First-principles data

## bare β-Ga2O3(010), C atom (bonded to 2 C and O) of intact adsorbed hexafluoroacetylacetone (enol), coverage 0.73 per nm²
r²SCAN+rVV10 results
remark: the surface is metastable, as it has a lower form; at best metastable, as a reacted form is lower; a bond of the surface opens
d_min(C–C): 1.33 Å
longest C–C bond length: 1.50 Å
d_C-O: 1.37 Å
height z (z = 0 at the top heavy atom of the adsorbate-free surface): 2.2 Å

## (2×2)-O_hcp/Ru(0001) at θ_O = 0.25, S atom (bonded to 3 Ru of the surface) of adsorbed atomic S, coverage 0.99 per nm²
RPBE ΔSCF on r²SCAN+rVV10 geometries results
S 2p3/2 core-level binding energy relative to EF (calibrated against one experimental peak): 161.53 eV

## hydroxylated (110) face of rutile SnO₂ with 4.7 terminal OH and 4.7 bridging OH per nm², reaction O-SnMe3* + H2O → O-SnMe2(OH)* + CH4 (co-reactant's ligand exchange; following O-H* + SnMe4 → O-SnMe3* + CH4; the grafted Sn is bonded to one O of the surface), 1.29 nm² cell
r²SCAN+rVV10 results
remark: this method missed its lab check on barriers; other bonds change too; sensitive to the slab's thickness
forward reaction barrier from the adsorbed state: 1.44 eV
transition-state energy relative to the separated reactants: 0.70 eV
reverse barrier height with respect to the products in their adsorbed state: 1.96 eV

## α-cristobalite SiO₂(101) with a single-silanol surface concentration of 4.9 × 10¹⁴ cm⁻², reaction Al-O-H* + Sn(NMe2)4 → Al-O-Sn(NMe2)3* + HNMe2 (next cycle's ligand exchange; following O-H* + AlMe3 → O-AlMe2* + CH4 and then O-AlMe2* + H2O → O-AlMe(OH)* + CH4 and then O-AlMe(OH)* + H2O → O-Al(OH)2* + CH4; the grafted Al is bonded to one O and one OH of the surface), 1.63 nm² cell
transition-state theory on HSE06-D3(BJ)//r²SCAN+rVV10 with a ωB97M-V cluster correction results
remark: r2SCAN+rVV10 missed its lab check on barriers; a barrierless path may exist; a lower path may exist; the products lie above the transition state; the starting surface has a lower form
log10 surface reaction rate constant (s⁻¹, from the adsorbed state, 100 °C): 8.9
log10 surface reaction rate constant (s⁻¹, from the adsorbed state, 200 °C): 9.7
log10 surface reaction rate constant (s⁻¹, from the adsorbed state, 300 °C): 10.3
log10 surface reaction rate constant (s⁻¹, from the adsorbed state, 400 °C): 10.6

## TaC in Fm-3m, Ga migration by the vacancy mechanism, on C's site, paired with a vacancy of C
RPBE on r²SCAN geometries results
remark: not checked against measurements; activation energies built on it missed their lab check
barrier to long-range 3D migration: 3.23 eV
E_saddle,max (solute hops) − E_min (solute–vacancy pair): 3.23 eV

## monoclinic ZrO₂ in P2₁/c, No. 14, N–N defect pair (NO–NO), in its lowest form at each charge
DD-r²SCAN results
remark: not checked against measurements
minimum principal component of the elastic dipole tensor, charge state +4, Fermi level at the valence band maximum (positive for expansion): 1.1 eV
intermediate principal value of the elastic dipole tensor (positive = expansive) for charge state +4, Fermi level at the VBM: 12.3 eV
largest principal value of the elastic dipole tensor in charge state +4 with the Fermi level at the VBM (positive for lattice expansion): 18.7 eV

## monolayer ZrS2 on a polar monolayer of CuGaP2Se6, √3×√3 on 1×1 cells, rotated by 30°, the polar layer strained to fit, the polar layer's dipole towards ZrS2, which lies on its side with the Cu
rev-vdW-DF2 with spin-orbit coupling results
remark: not checked against measurements
VB offset (positive when the ZrS₂ edge lies above the polar layer's): -0.891 eV
Ev of ZrS₂ (vacuum level below the polar layer set to zero): -6.678 eV
conduction band edge difference (ZrS₂ minus polar layer): -0.640 eV
E_CBM(ZrS₂) − E_vac(below the polar layer): -5.596 eV

## bare alpha-Al₂O₃ (0001), Cl atom (in Cl4Nb; bonded to Nb, and to Al of the surface; one of 2 alike) of reacted NbCl5 (split into Cl4Nb (on Al and O) and Cl (on Al)), coverage 0.73 per nm²
r²SCAN ΔSCF on r²SCAN+rVV10 geometries results
remark: not checked against measurements; other products may be lower
Cl 2p3/2 BE shift from the 5-atom average of Cl bonded to Nb in gas-phase NbCl₅: -1.34 eV
initial-state contribution to the Cl 2p3/2 XPS shift relative to Cl bonded to Nb in the isolated NbCl₅ molecule, averaged over 5 such atoms: -0.82 eV
screening contribution to the Cl 2p3/2 CLS with respect to Cl bonded to Nb in NbCl₅(g), averaged over 5 such reference atoms: -0.52 eV

## bimolecular oxidative-addition reaction between Ru(CH₂CHCH₂)₂(g) and CH₃CH₂I(g) producing Ru(CH₂CHCH₂)₂(C₂H₅)I(g)
PW6B95-D3(BJ)//ωB97X-D3(BJ) results
remark: the same calculation in ωB97M-V missed its lab check on activation energies; part of the path wasn't followed, so the barrier may be higher; backside and radical paths weren't searched
enthalpy of activation at 298 K (singlet pathway, from separated reactants): -44.4 kJ mol⁻¹

## anatase TiO₂ in I4₁/amd, No. 141, substitutional vanadium impurity at the Ti site, charge +2, spin 1/2, about C1 symmetry, nucleus: V with 6 O at 1.69 to 2.09 Å, part of the defect, 2.09 Å from the atom with the most spin
r²SCAN on HSE06 geometries results
remark: not checked against measurements; a lower, rearranged state exists
vanadium-51 quadrupolar coupling CQ: -3.34 MHz

## Hf(NH₂)F* → HfF* + NH₂* on Hf/N-terminated HfN(100)
harmonic transition-state theory on r²SCAN+rVV10//rev-vdW-DF2 results
remark: the same calculation in rev-vdW-DF2 missed its lab check on barriers
log10 k_fwd (s⁻¹) at 200 °C: -4.4
log10 k_fwd (s⁻¹) at 300 °C: -1.4
log10 k_fwd (s⁻¹) at 400 °C: 0.7
log10 of the site-normalized backward rate constant in s⁻¹ at unit coverages, 300 °C: 9.9

## ordered Hf₀.₅Zr₀.₅O₂ in Pc, No. 7, Sc–Y defect pair (ScHf–YZr), polar orthorhombic phase, Hf and Zr in alternate (001) planes, charge -1, spin 1/2, about C1 symmetry, nucleus: Zr with 7 O at 1.99 to 2.27 Å, 3.13 Å from the atom with the most spin
r²SCAN on HSE06 geometries results
remark: this charge is never the stable one; the isotropic part is numerically unsure by about 3 MHz; the isotropic part lacks core polarization; in a test radical the isotropic part was over 25% off the all-electron value
a_iso(⁹¹Zr): 2.06 MHz

## ZnO(0001) (wurtzite, hydroxylated, 5.6 bridging OH/nm²), C atom (in C5H13InNO; bonded to 2 H, N and C) of the adsorbed product of the step O-InMe(dmp)* + H2O → O-In(OH)(dmp)* + CH4 (earlier: InMe2(dmp) binds at O-H and loses Me as CH4; dmp = 3-dimethylaminopropyl), coverage 0.92 per nm²
r²SCAN on r²SCAN+rVV10 geometries results
remark: the slab has an unscreened polarization field; the product may have lower forms
Q_Bader of C (ground state): 0.39 e
final-state partial charge on C from Bader analysis, including the charge of the core hole: -0.73 e
adsorbate's uptake of Bader electrons in response to core ionisation (overstates the charge transfer): 0.14

## initially bare ZrN(100), after adsorbing 9.5 O per nm², reaction H2O(g) → O(surface) + H2(g), 0.84 nm² cell
rev-vdW-DF2//r²SCAN+rVV10 results
remark: not checked against measurements; a rebuilt layer, which a real surface needn't reach; the slab may be too thin
mean energy of reaction for building up this coverage from zero: -1.43 eV

## adsorbed Au monomer on Cu(100) stretched biaxially by 1.5%
PBEsol results
remark: not checked against measurements
lowest-barrier direction's hop activation energy: 0.649 eV
Ea for exchange with a surface atom: 0.794 eV

## ScAl7N8 in Cm, Re on Al's site, an ordered alloy, on the 2a site with 4 N neighbours at a mean 1.91 Å
DD-RSH-CAM results
nearest-neighbor Re-N distance (charge state +4): 1.79 Å
displacement of Re from the lattice site in charge state +4: 0.04 Å
nearest-neighbor Re-N distance (charge state +3): 1.84 Å
displacement of Re from the lattice site in charge state +3: 0.10 Å
nearest-neighbor Re-N distance (charge state +2): 1.88 Å
displacement of Re from the lattice site in charge state +2: 0.25 Å